First-principles data

Crystal  Case  Functional  Remark  Result
hydroxylated tetragonal SrTiO3(001) surface with SrO termination in reconstructed form, carrying OH that bridge two Sr and lattice OH, after 6.6 HF per nm² have adsorbed  1.21 nm² cell  r²SCAN+rVV10  a rebuilt layer, which a real surface needn't reach  q_Sr from Bader analysis before modification, averaged over surface Sr that will bond to 1 added F 1.63 e; mean atoms-in-molecules (AIM) Bader charge after the modification for surface Sr having 1 added F in its coordination shell 1.67 e; mean Sr–O back-bond length before modification, for back bonds that stay intact, surface Sr bonded to 1 of the added F 2.602 Å; mean bond distance from surface Sr carrying 1 added F to its back-bonded O neighbors, intact bonds, after modification 2.689 Å
GaN(0001) (0.75 ML OH and 0.25 ML H2O filling the Ga top sites) + 7.6 HF adsorbed per nm²  1.05 nm² cell  r²SCAN+rVV10  a rebuilt layer, which a real surface needn't reach; the polar slab has an unscreened field; the starting surface has a lower form  mean Bader charge before the modification, lifted surface Ga bonded to 2 F of the added atoms 1.74 e; mean Bader charge after the modification, lifted surface Ga bonded to 2 F of the added atoms 2.11 e; initial mean length of the Ga–N back bonds that survive modification, for surface Ga that ends up lifted and bonded to 2 added F 1.945 Å; final mean length of the Ga–N back bonds that survive modification, for surface Ga lifted and bonded to 2 added F 2.009 Å